Simulation summary

BaAu<sub>2</sub>As<sub>2</sub> [P2<sub>1</sub>/m, #11] by PET-OMat-S (machine-learned potential) → lowest zone-center optical phonon frequency (negative if imaginary) 27.09 cm-1
SnClF<sub>3</sub> [Cmcm, #63], pressurized to 4 GPa by rVV10 → lowest zone-center optical phonon frequency (negative if imaginary) 51.42 cm-1
Sr2IrH5 [I4mm] by LDA → lowest zone-center optical phonon frequency (negative if imaginary) 116.2 cm-1
NbCoNiAl [F-43m, #216] by LDA (remark: doubtful) → lowest zone-center optical phonon frequency (negative if imaginary) 85.43 cm-1
SrHgS<sub>2</sub>O<sub>8</sub> [R-3, #148] by PBEsol → lowest zone-center optical phonon frequency (negative if imaginary) 58.54 cm-1
SnAg2BeSe4 [I-42m, tetragonal] by PET-MAD-S 1.6 (machine-learned potential) → lowest zone-center optical phonon frequency (negative if imaginary) 46.72 cm-1
TiNbAl<sub>6</sub> [Cmmm, #65] by PET-OMAD-S (machine-learned potential) → lowest zone-center optical phonon frequency (negative if imaginary) 117.5 cm-1
C<sub>18</sub>H<sub>12</sub>P<sub>4</sub> [P-1, #2] by PET-OMat-S+D3(BJ) (machine-learned potential) → lowest zone-center optical phonon frequency (negative if imaginary) 39.10 cm-1